DFT results

* NbSiCSn (P3m1): r²SCAN total density of states (TDOS) at E$_{F}$ 0.963 states/eV per atom
* SrRuO$_{3}$ (Cmcm), P = 5 GPa: PBE total density of states (TDOS) at E$_{F}$ 0.422 states/eV per atom